Within r2SCAN on HSE06 geometries, W on Al's site in wurtzite AlN [P63mc] (charge 0, spin 3/2, about Cs symmetry, nucleus: Al with 4 N at 1.88 to 1.89 Å, 3.23 Å from the atom with the most spin) (remark: the ground state is unsure) is found to have a ²⁷Al nuclear quadrupole coupling constant (NQCC) of 2.35 MHz and a N↑ − N↓ in the atom's Voronoi cell of 0.019 electrons.
Within HSE06, C on O's site next to Cl on O's site in alpha-Al2O3 [R-3c] (charge 0, spin 1/2, about C1 symmetry, nucleus: Al with 5 O at 1.84 to 2.22 Å and 1 C at 1.97 Å, 1.97 Å from the atom with the most spin) is found to have a ²⁷Al nuclear quadrupole coupling constant (NQCC) of -12.2 MHz, an EFG asymmetry (V$_{xx}$ − V$_{yy}$)/V$_{zz}$ of 0.17, a N↑ − N↓ in the atom's Voronoi cell of 0.020 electrons, a l = 0 projected spin population in the atom's PAW sphere of 0.003 electrons, a spin-up minus spin-down p occupation in the atom's PAW sphere of 0.005 electrons and a d-projected spin magnetization within the atom's PAW sphere of 0.004 electrons.